compound	symmetry	system	theory	remark	S (900 K, doping 1e+18 cm⁻³) [μV/K]	S (900 K, doping 1e+19 cm⁻³) [μV/K]	S (900 K, doping 1e+20 cm⁻³) [μV/K]	S (900 K, doping 1e+21 cm⁻³) [μV/K]
BaY6Si3B6O24F2	P3m1, #156	p-type conduction	r²SCAN+SOC	The holes are so heavy that they may hop rather than move in bands, which the calculation assumes	875	676	478	278
Ba2GeTe2S2	P21/m, #11	p-type conduction	HSE06+SOC	-	586	390	204	65
MgAl2Te4	I-4, #82	p-type conduction	r²SCAN+SOC	-	707	508	313	137
Ba3Ir2H12	P-3m1, #164	p-type conduction	r²SCAN+SOC	The holes are so heavy that they may hop rather than move in bands, which the calculation assumes	836	638	439	237
elpasolite dicesium sodium yttrium hexachloride	-	free carriers (electrons)	r²SCAN+SOC	-	-798	-599	-401	-206
BaCu2SnSeS3	P1	holes	HSE06+SOC	-	731	533	339	166
Sr2ZnF6	Cmce, #64	free carriers (electrons)	r²SCAN+SOC	-	-580	-382	-194	-59
indium trifluoride	R-3c, #167	p-type conduction	HSE06+SOC	-	865	666	468	271